DFT results

Calculations on N2 on Se's site in free-standing monolayer 2H-WSe2 with HSE06 (remark: the same atoms are lower as another defect; a lower bound, as the guest's own compounds aren't counted; not checked against measurements) yield a formation energy when neutral (W-rich, with N from N2 gas) of 2.62 eV and a formation energy when neutral (Se-rich, with N from N2 gas) of 3.59 eV.
With PBE0-D3(BJ)/SMD//B3LYP-D4, we obtain for the transformation of H₂O₂ plus SiH(GeH₃)(SiH₃)₂ into H₂O plus Si(OH)(GeH₃)(SiH₃)₂ under aqueous conditions (1 mol dm⁻³ in pure water, undissociated forms, no explicit solvent) (remark: checked against only a few measurements) a Gibbs energy of reaction at 25 °C of -386.8 kJ/mol.
With r²SCAN+rVV10//rev-vdW-DF2, we obtain for the reaction CH3NCH2* → CH3NCH* + H* on Si-terminated ZrSi2(021) (axes c < a < b) (remark: the same calculation in rev-vdW-DF2 missed its lab check) an activation barrier from the adsorbed reactant of 0.88 eV and an energy of the transition state relative to the gas-phase reactant of -1.10 eV.
Calculations on Si₃H₈(a) → SiH₃SiH₂SiH₂(a) + H(a) on the Si-terminated (111) face of TiSi₂, Strukturbericht C54 with optB88-vdW//rev-vdW-DF2 (remark: not checked against measurements) yield a reaction energy (each species adsorbed separately) of -0.34 eV.
Calculations on B1 HfN (crystal structure from r2SCAN) with PBEsol yield a ballistic conductance per area (across the (001) plane) of 1.07 ×10¹⁵ S/m², a ballistic conductance per area (across the (110) plane) of 1.16 ×10¹⁵ S/m² and a ballistic conductance per area (across the (111) plane) of 1.20 ×10¹⁵ S/m².
With RPBE//rev-vdW-DF2, we obtain for CCHCHCHC on the Al-terminated (001) surface of θ-phase CuAl₂ (remark: the same calculation in rev-vdW-DF2 missed its lab check) a formation energy (against CH4(g) and H2(g)) of 7.15 eV.
Calculations on the reaction [C2H3O2]* + Ta(NMe2)5 → NMe2* + [C2H3O2]Ta(NMe2)4* (Ta(NMe2)5 = pentakis(dimethylamido)tantalum) at a full inhibitor layer of acetic acid (bound by AcOH → C2H3O2* + ½ H2; 7.6 per nm²), less one molecule per cell, on clean (0001) surface of ruthenium (slab cell with a surface area of 1.57 nm²) with r²SCAN+rVV10 (remark: not checked against measurements; from a constrained structure, not a true saddle) yield a transition-state energy (relative to the separated reactants) of 2.66 eV and an activation barrier (from the adsorbed state) of 3.28 eV.
With r2SCAN, we obtain for a self-supporting film (orientation (100), thickness 1.16 nm) of Ir (space group #225) (6-atomic-layer slab, ordered N adsorption on the top side at a coverage of 6.7 × 10¹⁴ atoms/cm²) (remark: the adsorbed layer is unstable against desorbing as molecules) a height of N above the film's highest atom of 0.84 Å and a shortest distance from adsorbed N to Ir of 2.10 Å.
With DD-r²SCAN, we obtain for an Os_Si center in alpha-quartz SiO₂ (space group #154) (spin-polarized, total moment 3 μB at charge state -1 and 2 μB at charge state -2, not the lowest-energy structure but a metastable one at charge state -2) (remark: such values missed their lab check) a relaxation energy (charge -1, from the geometry of charge -2) of 1.12 eV, a Huang Rhys factor (charge -1, from the geometry of charge -2) of 23, an effective phonon energy (charge -1, along the -1/-2 configuration coordinate) of 40 meV, a relaxation energy (charge -2, from the geometry of charge -1) of 1.05 eV, a Huang Rhys factor (charge -2, from the geometry of charge -1) of 22 and an effective phonon energy (charge -2, along the -1/-2 configuration coordinate) of 38 meV.
With ωB97M-V//r²SCAN+rVV10, we obtain for trimethyl(pyrrolidino)silane adsorbed on bare Cu2O(111) (non-dissociative adsorption, θ = 0.81 nm⁻²) (remark: not checked against measurements) an adsorption energy (negative if bound) of -1.63 eV.
Calculations on gaseous Ir(allyl)(CO)3 (name: (allyl)tricarbonyliridium) with ωB97M-V without VV10//ωB97X-D3(BJ) (remark: not checked against measurements) yield a mean static electronic polarizability of 17.4 Å³.
Calculations on gaseous SiCl2(OSiH3)⁺ (singlet, cation of: dichloro(siloxo)silicon) with ωB97X-D3(BJ) yield a Si-Cl distance (center to ligand) of 1.949 Å, a Si-O distance (center to ligand) of 1.535 Å, a Cl-Si-Cl angle (at the central atom) of 118 degrees and a Cl-Si-O angle (at the central atom) of 121 degrees.
Calculations on Sr-doped antipolar orthorhombic Pbca HfO₂ with 3.12% Sr on the cation sites and 1.56% charge-compensating O vacancies on the O sites (εxx = εyy = +2% referred to the polar phase's (111) plane, this phase's own lowest-energy orientation, one SQS realization, Hf₃₁SrO₆₃) with LDA (remark: not checked against measurements) yield an energy relative to the polar Pca21 film of -7.8 meV per formula unit.
Calculations on a Ga atom (bonded to 4 O; 2.87 Å from the defect) at an O vacancy (charge +2; the missing O was bonded to 2 In and 1 Ga; nearest metals In at 2.2 Å, Ga at 2.9 Å, Zn at 3.2 Å, In at 3.4 Å and Ga at 3.8 Å) in In-Ga-Zn oxide (amorphous, 2:1:1 metal atomic ratio) with r2SCAN (remark: such values missed their lab check; a learned potential made the glass) yield a quadrupole coupling C_Q of ⁷¹Ga of -16.1 MHz and a field-gradient asymmetry η of 0.17.
With CCSD(T)//ωB97X-D3(BJ), we obtain for Br atom loss from gaseous GaClBr₂ to form GaClBr (remark: not checked against measurements) a bond dissociation energy at 0 K of 3.54 eV.
With RPBE//rev-vdW-DF2, we obtain for CHOH(ads) → HCO(ads) + H(ads) on CoSi₂(110) with mixed Co/Si termination (remark: not checked against measurements) a reaction energy (each species adsorbed separately) of -0.22 eV.
With r²SCAN+rVV10, we obtain for a free-standing (111) film of 5 cation layers cut from cubic P-43m ZrO2 (with 1 HF taken up on each face per 45 Å² cell) (remark: not checked against measurements; the film left that phase as it relaxed, and what it became depends on the search; sensitive to the arrangement of H) a magnitude of the difference between its faces' vacuum levels of 0.01 eV.
Calculations on layered hexagonal (held flat) Al0.67Sc0.33N with Y on 16.7% of the cation sites (stress-free, one quasi-random Al24Sc16Y8N48 cell) with HSE06 on r²SCAN+rVV10 geometries (remark: not checked against measurements) yield a highest filled level relative to the wurtzite phase's (aligned at the anions) of 1.16 eV and a lowest empty level relative to the wurtzite phase's (aligned at the anions) of -0.68 eV.
With optB86b-vdW on r²SCAN geometries, we obtain for a Ru_C center in Ti₃SiC₂ (space group #194) (remark: not checked against measurements) a solution energy (against bulk Ru and diamond) of 5.65 eV.
Calculations on chemical (antisite) disorder in RhSi (space group #62) (long-range order parameter S = 0.90, with 1 fully ordered and 0 fully disordered) with r²SCAN on PBEsol geometries (remark: a cell changed shape, which a film might not allow) yield a density of states at the Fermi level of 0.32 states/(eV atom) and an energy above the perfect crystal of 0.131 eV/atom.
With CCSD(T)//ωB97X-D3(BJ), we obtain for the Mo(CO)(N₂) + CO dissociation channel of the isolated Mo(CO)₂(N₂) molecule (remark: not checked against measurements; some of this molecule's thresholds have a large triples correction; a ground state's spin is unsure) a bond dissociation energy at 0 K of 2.29 eV.
Calculations on an O atom (of a hydroxyl; neighbours Ga at 1.87 Å (which has 4 O), In at 2.21 Å (6 O); H at 0.991 Å; 0.99 Å from the defect) at interstitial H (charge +1; as a hydroxyl; nearest metals Ga at 2.4 Å, Ga at 2.5 Å, In at 2.5 Å, In at 2.6 Å and Zn at 3.3 Å) in am-InGaZnO₄ with r2SCAN (remark: such values missed their lab check; a learned potential made the glass) yield a quadrupole coupling C_Q of ¹⁷O of 6.74 MHz and a field-gradient asymmetry η of 0.65.
Calculations on the reaction Hf* + F* + HNMe2(g) → Hf(NMe2)* + HF(g) at a top Hf atom (originally bonded to already come out onto the surface, 6.3 Å from its site, and has 6 F) on fluorinated monoclinic HfO₂(-111) surface at a F coverage of 18.3 nm⁻² (rebuilt surface structure, A_cell = 1.31 nm²) with RPBE//r²SCAN+rVV10 (remark: not checked against measurements; the surface has many rebuilt forms, and lower ones may exist; the surface is metastable, as it has a lower form) yield a reaction energy of the ligand's uptake of 1.23 eV.
Calculations on Al segregated to the coincidence interface between Mo(110) and TiN(001) (one solute per 0.84 nm² of interface, lattice-matched at 12:10 surface cells with a 26.2° twist, mismatch strain of -1.9% and -4.1% taken up by TiN) with r2SCAN (remark: this method missed its lab check; an idealized interface, with no sites tried inside the TiN; the fracture surfaces are metastable) yield a Rice-Wang change in the work of separation per solute atom (negative if embrittling) (solute on the TiN fracture surface) of 1.91 eV and a change in the work of separation per area (solute on the TiN fracture surface) of 0.36 J/m².